When an O atom (bonded to 1 In, 1 Ga and 1 Zn; 3.79 Å from the defect) at an O vacancy (charge 0; the missing O was bonded to 2 In and 1 Ga; nearest metals Ga at 1.7 Å, In at 1.9 Å, In at 2.7 Å, In at 3.5 Å and In at 3.6 Å) in amorphous InGaZnO4 is calculated with HSE06 on r²SCAN geometries (remark: such values missed their lab check; a learned potential made the glass), the quadrupole coupling C_Q of ¹⁷O is 5.09 MHz.